Crystal & Symmetry & System & Method & Density of states within about 0.2 eV of the Fermi energy [states/eV per atom] \\
\hline
ordered Ga1.5Al0.5NAs & R3m & in the Ga3AlN2P2 lattice & MS-B86bl & 0.105 \\